MoOCl₄ on clean C54-TiSi₂(001), intact molecule, surface coverage 0.64 nm^-2 / r²SCAN+rVV10 (remark: partly dissociated, with a bond stretched by over 18%; the thin slab distorts; the surface is metastable, as it has a lower form; at best metastable, as a reacted form is lower in r2SCAN+rVV10) / shortest bond from adsorbate Mo to surface Ti: 3.15 Å / shortest bond from adsorbate Cl to surface Ti: 2.35 Å / shortest bond from adsorbate Mo to surface Si: 2.50 Å / shortest bond from adsorbate O to surface Ti: 1.77 Å / largest change in Mo-Cl bond length on adsorption: 0.382 Å / largest change in Mo-O bond length on adsorption: 0.318 Å